Simulation summary

At the RPBE level, the (Ru_Ti + V_Ti) complex in alpha-titanium (No. 194) (at the lowest point of the migration energy curve) (remark: a rival form or path lies close; the same calculation in PBEsol missed its lab check) shows a lowest principal value of the elastic dipole (positive if it expands the crystal) of -15.7 eV, a middle principal value of the elastic dipole (positive if it expands the crystal) of -11.0 eV and a highest principal value of the elastic dipole (positive if it expands the crystal) of 1.4 eV.

At the HSE06 level, Li_Zn in IGZO (InGaZnO4) (No. 10) (no cation disorder, lowest-energy defect geometry at each charge) (remark: not checked against measurements) shows a lowest principal value of the elastic dipole (positive if it expands the crystal) (charge -1, Fermi level at the valence band top) of -6.2 eV, a middle principal value of the elastic dipole (positive if it expands the crystal) (charge -1, Fermi level at the valence band top) of -1.8 eV and a highest principal value of the elastic dipole (positive if it expands the crystal) (charge -1, Fermi level at the valence band top) of -0.6 eV.

According to r2SCAN, Pd_Mg in rocksalt magnesium oxide (energetically preferred configuration in each charge state) (remark: the supercell may bias an open shell's anisotropy; not checked against measurements) has a lowest principal value of the elastic dipole (positive if it expands the crystal) (charge -1, Fermi level at the valence band top) of 8.1 eV, a middle principal value of the elastic dipole (positive if it expands the crystal) (charge -1, Fermi level at the valence band top) of 8.1 eV and a highest principal value of the elastic dipole (positive if it expands the crystal) (charge -1, Fermi level at the valence band top) of 16.4 eV.

At the DD-r²SCAN level, Li_Al in wurtzite aluminum nitride (energetically preferred configuration in each charge state) (remark: not checked against measurements) shows a lowest principal value of the elastic dipole (positive if it expands the crystal) (charge -1, Fermi level at the valence band top) of -4.3 eV, a middle principal value of the elastic dipole (positive if it expands the crystal) (charge -1, Fermi level at the valence band top) of 10.8 eV and a highest principal value of the elastic dipole (positive if it expands the crystal) (charge -1, Fermi level at the valence band top) of 10.8 eV.

According to HSE06, Y_In in cubic indium(III) oxide (energetically preferred configuration in each charge state) (remark: not checked against measurements) has a lowest principal value of the elastic dipole (positive if it expands the crystal) (charge 0) of 3.5 eV, a middle principal value of the elastic dipole (positive if it expands the crystal) (charge 0) of 5.2 eV and a highest principal value of the elastic dipole (positive if it expands the crystal) (charge 0) of 6.1 eV.

At the DD-r²SCAN level, the (H_i + H_i) complex in HZO (HfZrO4) (No. 7) (ordered alloy, ground-state structure in each charge state) (remark: not checked against measurements) shows a lowest principal value of the elastic dipole (positive if it expands the crystal) (charge -2, Fermi level at the valence band top) of -2.8 eV, a middle principal value of the elastic dipole (positive if it expands the crystal) (charge -2, Fermi level at the valence band top) of 10.7 eV and a highest principal value of the elastic dipole (positive if it expands the crystal) (charge -2, Fermi level at the valence band top) of 18.8 eV.

According to HSE06, the (Ge_Si + V_Si) complex in β-silicon nitride (No. 176) (energetically preferred configuration in each charge state) (remark: the supercell may bias an open shell's anisotropy; not checked against measurements) has a lowest principal value of the elastic dipole (positive if it expands the crystal) (charge -1, Fermi level at the valence band top) of -5.7 eV, a middle principal value of the elastic dipole (positive if it expands the crystal) (charge -1, Fermi level at the valence band top) of 7.1 eV and a highest principal value of the elastic dipole (positive if it expands the crystal) (charge -1, Fermi level at the valence band top) of 10.1 eV.

At the r2SCAN level, the (V_Ga + V_N) complex in wurtzite gallium nitride (No. 186) (energetically preferred configuration in each charge state) (remark: not checked against measurements) shows a lowest principal value of the elastic dipole (positive if it expands the crystal) (charge 0) of 6.9 eV, a middle principal value of the elastic dipole (positive if it expands the crystal) (charge 0) of 10.1 eV and a highest principal value of the elastic dipole (positive if it expands the crystal) (charge 0) of 10.8 eV.

At the PBEsol level, S on Ti's site in C54 TiSi2 (Fddd) (remark: not checked against measurements) shows a lowest principal value of the elastic dipole (positive if it expands the crystal) of 4.5 eV, a middle principal value of the elastic dipole (positive if it expands the crystal) of 7.9 eV and a highest principal value of the elastic dipole (positive if it expands the crystal) of 8.8 eV.

At the HSE06 level, Re on Si's site in α-quartz SiO2 (P3221) (in its lowest form at each charge) (remark: the supercell may bias an open shell's anisotropy; not checked against measurements) shows a lowest principal value of the elastic dipole (positive if it expands the crystal) (charge +2, Fermi level at the valence band top) of -2.4 eV, a middle principal value of the elastic dipole (positive if it expands the crystal) (charge +2, Fermi level at the valence band top) of -0.8 eV and a highest principal value of the elastic dipole (positive if it expands the crystal) (charge +2, Fermi level at the valence band top) of 4.1 eV.

At the r2SCAN level, Cl on O's site next to interstitial H in Cu2O (Pn-3m) (in its lowest form at each charge) (remark: not checked against measurements) shows a lowest principal value of the elastic dipole (positive if it expands the crystal) (charge 0) of 1.1 eV, a middle principal value of the elastic dipole (positive if it expands the crystal) (charge 0) of 3.6 eV and a highest principal value of the elastic dipole (positive if it expands the crystal) (charge 0) of 7.3 eV.

At the DD-r²SCAN level, Hf_Al in theta-aluminum oxide (No. 12) (energetically preferred configuration in each charge state) (remark: not checked against measurements) shows a lowest principal value of the elastic dipole (positive if it expands the crystal) (charge -1, Fermi level at the valence band top) of 12.7 eV, a middle principal value of the elastic dipole (positive if it expands the crystal) (charge -1, Fermi level at the valence band top) of 18.2 eV and a highest principal value of the elastic dipole (positive if it expands the crystal) (charge -1, Fermi level at the valence band top) of 20.2 eV.

According to DD-r²SCAN, Cu_Hf in zircon-type hafnium silicate (energetically preferred configuration in each charge state) (remark: the supercell may bias an open shell's anisotropy; not checked against measurements) has a lowest principal value of the elastic dipole (positive if it expands the crystal) (charge -1, Fermi level at the valence band top) of -7.1 eV, a middle principal value of the elastic dipole (positive if it expands the crystal) (charge -1, Fermi level at the valence band top) of -5.9 eV and a highest principal value of the elastic dipole (positive if it expands the crystal) (charge -1, Fermi level at the valence band top) of 4.0 eV.

At the HSE06 level, interstitial Co in monoclinic HfO2 (P21/c) (in its lowest form at each charge) (remark: the supercell may bias an open shell's anisotropy; not checked against measurements) shows a lowest principal value of the elastic dipole (positive if it expands the crystal) (charge +2, Fermi level at the valence band top) of 1.0 eV, a middle principal value of the elastic dipole (positive if it expands the crystal) (charge +2, Fermi level at the valence band top) of 7.9 eV and a highest principal value of the elastic dipole (positive if it expands the crystal) (charge +2, Fermi level at the valence band top) of 13.1 eV.

At the PBEsol level, Al_Cu in C16 copper dialuminide (remark: not checked against measurements) shows a lowest principal value of the elastic dipole (positive if it expands the crystal) of 5.0 eV, a middle principal value of the elastic dipole (positive if it expands the crystal) of 5.0 eV and a highest principal value of the elastic dipole (positive if it expands the crystal) of 5.9 eV.

According to r2SCAN, the (Si_Zr + O_i) complex in baddeleyite (zirconium dioxide) (energetically preferred configuration in each charge state) (remark: not checked against measurements) has a lowest principal value of the elastic dipole (positive if it expands the crystal) (charge 0) of -8.2 eV, a middle principal value of the elastic dipole (positive if it expands the crystal) (charge 0) of 0.1 eV and a highest principal value of the elastic dipole (positive if it expands the crystal) (charge 0) of 5.2 eV.

At the PBEsol level, Co on Mo's site in α-MoSi2 (I4/mmm) (remark: not checked against measurements) shows a lowest principal value of the elastic dipole (positive if it expands the crystal) of -6.7 eV, a middle principal value of the elastic dipole (positive if it expands the crystal) of -4.5 eV and a highest principal value of the elastic dipole (positive if it expands the crystal) of -4.5 eV.

At the r2SCAN level, a vacancy of C next to a vacancy of C in 4H-SiC (P63mc) (in its lowest form at each charge) (remark: not checked against measurements) shows a lowest principal value of the elastic dipole (positive if it expands the crystal) (charge 0) of -23.3 eV, a middle principal value of the elastic dipole (positive if it expands the crystal) (charge 0) of 4.5 eV and a highest principal value of the elastic dipole (positive if it expands the crystal) (charge 0) of 11.5 eV.

According to DD-r²SCAN, the (V_Ge + O_i) complex in α-germanium (energetically preferred configuration in each charge state) has a lowest principal value of the elastic dipole (positive if it expands the crystal) (charge -1, Fermi level at the valence band top) of -12.7 eV, a middle principal value of the elastic dipole (positive if it expands the crystal) (charge -1, Fermi level at the valence band top) of -5.1 eV and a highest principal value of the elastic dipole (positive if it expands the crystal) (charge -1, Fermi level at the valence band top) of 3.0 eV.

At the HSE06 level, interstitial C in beta-Ga2O3 (C2/m) (in its lowest form at each charge) (remark: not checked against measurements) shows a lowest principal value of the elastic dipole (positive if it expands the crystal) (charge +4, Fermi level at the valence band top) of 7.1 eV, a middle principal value of the elastic dipole (positive if it expands the crystal) (charge +4, Fermi level at the valence band top) of 21.0 eV and a highest principal value of the elastic dipole (positive if it expands the crystal) (charge +4, Fermi level at the valence band top) of 26.2 eV.

At the r2SCAN level, the (Sn_Si + C_i) complex in silicon-I (energetically preferred configuration in each charge state) shows a lowest principal value of the elastic dipole (positive if it expands the crystal) (charge 0) of 0.6 eV, a middle principal value of the elastic dipole (positive if it expands the crystal) (charge 0) of 11.6 eV and a highest principal value of the elastic dipole (positive if it expands the crystal) (charge 0) of 23.0 eV.

According to DD-r²SCAN, Fe_i in zincblende SiGe (No. 216) (ordered alloy, ground-state structure in each charge state) (remark: not checked against measurements) has a lowest principal value of the elastic dipole (positive if it expands the crystal) (charge +1, Fermi level at the valence band top) of 3.3 eV, a middle principal value of the elastic dipole (positive if it expands the crystal) (charge +1, Fermi level at the valence band top) of 3.3 eV and a highest principal value of the elastic dipole (positive if it expands the crystal) (charge +1, Fermi level at the valence band top) of 4.2 eV.

According to DD-r²SCAN, a vacancy of O next to interstitial H in Si2N2O (Cmc21) (in its lowest form at each charge) (remark: not checked against measurements) has a lowest principal value of the elastic dipole (positive if it expands the crystal) (charge -1, Fermi level at the valence band top) of -11.8 eV, a middle principal value of the elastic dipole (positive if it expands the crystal) (charge -1, Fermi level at the valence band top) of -2.2 eV and a highest principal value of the elastic dipole (positive if it expands the crystal) (charge -1, Fermi level at the valence band top) of 1.3 eV.

According to r2SCAN, the (Al_Ti + F_O) complex in anatase titanium dioxide (energetically preferred configuration in each charge state) (remark: not checked against measurements) has a lowest principal value of the elastic dipole (positive if it expands the crystal) (charge 0) of -4.0 eV, a middle principal value of the elastic dipole (positive if it expands the crystal) (charge 0) of -3.2 eV and a highest principal value of the elastic dipole (positive if it expands the crystal) (charge 0) of -3.0 eV.